Calculated properties

formula & case & method & remark & result \\
\hline
AlN(10-10), with one OH on each top Al and one H on each top N, after replacing 2.2 OH per nm² by Cl & 0.93 nm² cell & r2SCAN+rVV10 & the starting surface has a lower form & mean Bader charge (added Cl bonded to 1 Al) -0.83 e; mean Cl-Al bond length (added Cl bonded to 1 Al) 2.143 Å \\
initially clean monoclinic HfO2(-111) with 6.9 × 10¹⁴ O atoms per cm² replaced, each by 2 F atoms & surface area of 1.31 nm² per cell & r2SCAN+rVV10 & - & mean Bader charge (added F bonded to 2 Hf) -0.74 e; mean F-Hf bond length (added F bonded to 2 Hf) 2.127 Å \\
a rearranged form of amorphous Al2O3 with OH, after adsorbing 0.9 HCl per nm² & 1.11 nm² cell & r2SCAN+rVV10 & a rebuilt layer, which a real surface needn't reach; one patch of a glass that a learned potential made & mean Bader charge (added H bonded to 1 O) 0.60 e; mean H-O bond length (added H bonded to 1 O) 0.967 Å \\
HBr/Si(100) at a coverage of 6.8 HBr per nm², starting from the clean p(2×2) buckled-dimer surface & surface area of 1.18 nm² per cell & r2SCAN+rVV10 & a rebuilt layer, which a real surface needn't reach & mean Bader charge (added H bonded to 1 Si) -0.65 e; mean H-Si bond length (added H bonded to 1 Si) 1.477 Å \\
β-Si3N4(10-10) slab with 1.5 HCl adsorbed per nm² of its initially bare face & surface area of 1.32 nm² per cell & r2SCAN+rVV10 & a rebuilt layer, which a real surface needn't reach & mean Bader charge (added H bonded to 1 N) 0.45 e; mean H-N bond length (added H bonded to 1 N) 1.016 Å \\
amorphous InGaZnO4 with 7.7 HBr nm⁻² adsorbed on the clean surface & surface area of 1.16 nm² per cell & r2SCAN+rVV10 & a rebuilt layer, which a real surface needn't reach; one patch of a glass that a learned potential made & mean Bader charge (added Br bonded to 1 Ga) -0.52 e; mean Br-Ga bond length (added Br bonded to 1 Ga) 2.287 Å \\
α-cristobalite SiO2(101) with 4.9 single silanols per nm², after replacing 4.9 OH per nm² by Cl & 1.63 nm² cell & r2SCAN+rVV10 & - & mean Bader charge (added Cl bonded to 1 Si) -0.78 e; mean Cl-Si bond length (added Cl bonded to 1 Si) 2.018 Å \\
(111) surface of cubic bixbyite In2O3, initially clean, following adsorption of 5.1 HCl nm⁻² & surface area of 1.78 nm² per cell & r2SCAN+rVV10 & a rebuilt layer, which a real surface needn't reach & mean Bader charge (added H bonded to 1 O) 0.61 e; mean H-O bond length (added H bonded to 1 O) 0.978 Å \\